Computed values

Compound & Symmetry & System & Functional & Remark & Result \\
\hline
zinc blende gallium arsenide & F$\bar{4}$3m & W$_{i}$, spin magnetic moments of 1 and 0 μB in charge states +1 and 0, respectively & DFT-r2SCAN & such energies were too low in their lab check & photon energy of vertical emission on electron capture at charge +1, if radiative 0.09 eV; vertical electron photoionization energy of the defect in charge state 0 0.42 eV; vertical emission energy for recombination of a valence band hole with the defect in charge state 0 0.54 eV; vertical photoionization energy for hole emission from charge state +1 0.87 eV \\
c-silicon & - & Bi$_{Si}$–N$_{i}$, spin magnetic moments of 0 and 1 μB in charge states +2 and +1, respectively & HISS & such values missed their lab check & photon energy of vertical emission on electron capture at charge +2, if radiative 0.98 eV; vertical electron photoionization energy of the defect in charge state +1 1.29 eV; vertical emission energy for recombination of a valence band hole with the defect in charge state +1 0.13 eV; vertical photoionization energy for hole emission from charge state +2 0.44 eV \\
baddeleyite-type hafnia & - & N$_{O}$–Ta$_{Hf}$, O sublattice position coordinated by 4 Hf atoms, mean separation 2.20 Å, total spin magnetization 0 μB (charge state 0), 1 μB (charge state -1) & HISS & such values missed their lab check & photon energy of vertical emission on electron capture at charge 0, if radiative 0.06 eV; vertical electron photoionization energy of the defect in charge state -1 1.93 eV \\
rutile SnO2 & P42/mnm & Mg on Sn's site, net spin 2 μB at charge 0 and 1 μB at charge -1 & DFT-HSE06 & such energies were too low in their lab check & photon energy of vertical emission on electron capture at charge 0, if radiative 0.65 eV; vertical electron photoionization energy of the defect in charge state -1 2.83 eV; vertical photoionization energy for hole emission from charge state 0 2.21 eV \\
wurtzite aluminum nitride & - & Tc$_{Al}$, spin magnetic moments of 2 and 1 μB in charge states +2 and +1, respectively & DD-r2SCAN & such values missed their lab check & photon energy of vertical emission on electron capture at charge +2, if radiative 3.54 eV; vertical electron photoionization energy of the defect in charge state +1 5.00 eV; vertical emission energy for recombination of a valence band hole with the defect in charge state +1 1.65 eV; vertical photoionization energy for hole emission from charge state +2 3.11 eV \\
4H-silicon carbide & - & Y$_{Si}$, k configuration on the Si sublattice, M(q = 0) = 1 μ_B, M(q = -1) = 0 μ_B & DD-r2SCAN & such values missed their lab check & photon energy of vertical emission on electron capture at charge 0, if radiative 2.05 eV; vertical electron photoionization energy of the defect in charge state -1 2.99 eV; vertical emission energy for recombination of a valence band hole with the defect in charge state -1 0.52 eV; vertical photoionization energy for hole emission from charge state 0 1.45 eV \\
bixbyite In2O3 & Ia-3 & Os on In's site, on the In site with 6 O neighbours at a mean 2.19 Å, net spin 2 μB at charge +3 and 3 μB at charge +2, in a metastable form at charge +2 & HISS & such values missed their lab check & photon energy of vertical emission on electron capture at charge +3, if radiative 1.07 eV; vertical electron photoionization energy of the defect in charge state +2 3.47 eV \\
wurtzite gallium nitride & P6$_3$mc & Cd$_{Ga}$–V$_{Ga}$, spin magnetic moments of 3 and 2 μB in charge states -1 and -2, respectively & DD-r2SCAN & the spin is unsure; the pair isn't bound at some charges; such values missed their lab check & photon energy of vertical emission on electron capture at charge -1, if radiative 1.07 eV; vertical electron photoionization energy of the defect in charge state -2 2.25 eV; vertical emission energy for recombination of a valence band hole with the defect in charge state -2 1.44 eV; vertical photoionization energy for hole emission from charge state -1 2.62 eV \\
2H-tungsten diselenide & - & V$_{W}$, M$_{tot}$ = 2 μ_B at q = 0, M$_{tot}$ = 3 μ_B at q = -1, metastable state at q = 0 & DFT-r2SCAN & the spin is unsure; such energies were too low in their lab check & photon energy of vertical emission on electron capture at charge 0, if radiative 0.72 eV; vertical electron photoionization energy of the defect in charge state -1 0.86 eV; vertical emission energy for recombination of a valence band hole with the defect in charge state -1 0.22 eV; vertical photoionization energy for hole emission from charge state 0 0.36 eV \\
β-Ga2O3 & C2/m & Mo on Ga's site, on the Ga site with 4 O neighbours at a mean 1.84 Å, net spin 0 μB at charge +3 and 1 μB at charge +2, in a metastable form at charge +2 & DFT-HSE06 & such energies were too low in their lab check & photon energy of vertical emission on electron capture at charge +3, if radiative 1.21 eV; vertical electron photoionization energy of the defect in charge state +2 3.72 eV \\
α-Al2O3 & R-3c & Re on Al's site, net spin 0 μB at charge +4 and 1 μB at charge +3 & DD-r2SCAN & an unsure charge correction; such values missed their lab check & photon energy of vertical emission on electron capture at charge +4, if radiative 7.74 eV; vertical photoionization energy for hole emission from charge state +4 2.41 eV \\
zinc blende SiGe & - & C$_{Si}$–V$_{Ge}$, atomically ordered alloy, net magnetization 0 μB/cell (q = 0), 1 μB/cell (q = -1) & DFT-HSE06 & the same atoms are lower as another defect; the spin is unsure; may be a broken-symmetry spin state; such energies were too low in their lab check & photon energy of vertical emission on electron capture at charge 0, if radiative 0.33 eV; vertical electron photoionization energy of the defect in charge state -1 0.87 eV; vertical emission energy for recombination of a valence band hole with the defect in charge state -1 0.22 eV; vertical photoionization energy for hole emission from charge state 0 0.77 eV \\
HZO (HfZrO$_4$) & Pc & C$_{O}$, on the O sublattice with 1 Hf and 2 Zr neighbours, average bond length 2.11 Å, total magnetization 1 μB for q = +1 and 0 μB for q = 0, in a metastable structure at q = +1 & DFT-r2SCAN & one charge is never the lowest (negative U); the host also self-traps holes; such energies were too low in their lab check & vertical emission energy for recombination of a valence band hole with the defect in charge state 0 1.19 eV; vertical photoionization energy for hole emission from charge state +1 3.24 eV \\
β-Si3N4 & P63/m & Tc on Si's site, net spin 1 μB at charge -2 and 0 μB at charge -3, in a metastable form at charge -2 & DFT-r2SCAN & one charge is never the lowest (negative U); such energies were too low in their lab check & photon energy of vertical emission on electron capture at charge -2, if radiative 1.34 eV; vertical electron photoionization energy of the defect in charge state -3 2.85 eV; vertical emission energy for recombination of a valence band hole with the defect in charge state -3 2.14 eV; vertical photoionization energy for hole emission from charge state -2 3.65 eV \\
cubic diamond (carbon) & - & N$_{C}$–V$_{C}$, spin magnetic moments of 0 and 1 μB in charge states +1 and 0, respectively & DFT-r2SCAN & may be a broken-symmetry spin state; such energies were too low in their lab check & photon energy of vertical emission on electron capture at charge +1, if radiative 3.78 eV; vertical electron photoionization energy of the defect in charge state 0 4.01 eV; vertical emission energy for recombination of a valence band hole with the defect in charge state 0 0.35 eV; vertical photoionization energy for hole emission from charge state +1 0.58 eV \\
anatase titanium dioxide & I4$_1$/amd & Ni$_{Ti}$, spin magnetic moments of 1 and 0 μB in charge states +1 and 0, respectively & DFT-HSE06 & the same atoms are lower as another defect; a lower electronic state was found; such energies were too low in their lab check & photon energy of vertical emission on electron capture at charge +1, if radiative 1.48 eV \\